monoclinic hafnium zirconium palladium germanide Hf3ZrPd4Ge4 (Pm) by DFT (r2SCAN) -> arithmetic mean of the Voigt and Reuss shear moduli 82.65 GPa, Young's modulus (Voigt–Reuss–Hill average) 212.6 GPa, mixing energy relative to ZrPdGe and HfPdGe in the Pnma structure -0.041 meV per atom, ν_VRH 0.286, aggregate compressional wave velocity VP 5.005 km s⁻¹, polycrystalline transverse sound velocity 2.738 km s⁻¹